According to transition-state theory on optB88-vdW//r2SCAN+rVV10, Mo(CO)6 adsorbed on a-SiO2 with 4.1 F/nm² (1.45 nm² periodic slab, gas held at 10 Pa) (remark: not checked against measurements; one patch of a glass that a learned potential made; the slab has a lower form) has a base-10 logarithm of the equilibrium fractional coverage of the intact adsorbate at 250 °C, without reactions of -6.1.
At the transition-state theory on HSE06-D3(BJ)//r2SCAN+rVV10 level, HfCl4 adsorbed on a full inhibitor layer of 3-hexyne (bound by hexyne + H* → C6H11*; 2.5 per nm²), less one molecule per cell, on amorphous HfO2 with 6.7 OH per nm² (1.19 nm² cell, gas at 10 Pa) (remark: not checked against measurements; one patch of a glass that a learned potential made; with estimated vibrations) shows a base-10 logarithm of the equilibrium fractional coverage of the intact adsorbate at 250 °C, without reactions of 0.0.
According to transition-state theory on r2SCAN+rVV10, bis(ethylcyclopentadienyl)ruthenium adsorbed on a full inhibitor layer of acetylacetone (enol) (bound by Hacac + OH* → C5H7O2* + H2O; 2.8 per nm²), less one molecule per cell, on Cu2O(100) with 5.6×10¹⁴ cm⁻² bridging OH (copper native oxide model) (1.43 nm² periodic slab, gas held at 10 Pa) (remark: not checked against measurements; with estimated vibrations) has a base-10 logarithm of the equilibrium fractional coverage of the intact adsorbate at 250 °C, without reactions of -6.3.
According to transition-state theory on rev-vdW-DF2//r2SCAN+rVV10, MoF6 adsorbed on a full inhibitor layer of butanethiol (bound by BuSH → C4H9* + S* + ½ H2; 2.7 per nm²), less one molecule per cell, on bare W(110) surface (1.48 nm² periodic slab, gas held at 10 Pa) (remark: not checked against measurements; with estimated vibrations) has a base-10 logarithm of the equilibrium fractional coverage of the intact adsorbate at 400 °C, without reactions of 0.0.